- HfZrO4 (space group Pc), La on Hf's site, polar orthorhombic phase, Hf and Zr in alternate (001) planes, charge -1: DFT (r2SCAN) (remark: such values missed their lab check, which had only other elements) mean initial-state Zr 3d binding energy shift of 2 atoms at 3.5 Å from the defect centre, relative to the pristine crystal -0.24 eV, mean initial-state Zr 3d binding energy shift of 2 atoms at 3.6 Å from the defect centre, relative to the pristine crystal -0.14 eV, initial-state Zr 3d core-level binding energy shift relative to the pristine crystal for an atom 3.7 Å from the defect center -0.33 eV
- monoclinic ZrO₂ (space group P2₁/c), Rh-on-Zr substitution, charge -1: DFT (r2SCAN) (remark: such values missed their lab check, which had only other elements) initial-state Zr 3d core-level binding energy shift relative to the pristine crystal for an atom 3.1 Å from the defect center -0.16 eV, initial-state Zr 3d core-level binding energy shift relative to the pristine crystal for an atom 3.3 Å from the defect center -0.14 eV, initial-state Zr 3d BE shift vs. pristine bulk (one atom at 3.4 Å from the defect center, lower-valued of 2 distinct environments there) -0.20 eV, initial-state Zr 3d core-level shift (CLS, binding-energy scale) from pristine bulk for one atom in the shell 3.4 Å from the defect center, higher in value of the shell's 2 site classes -0.14 eV, initial-state Zr 3d BE shift vs. pristine bulk (one atom at 3.6 Å from the defect center, lower-valued of 2 distinct environments there) -0.36 eV, initial-state Zr 3d core-level shift (CLS, binding-energy scale) from pristine bulk for one atom in the shell 3.6 Å from the defect center, higher in value of the shell's 2 site classes -0.27 eV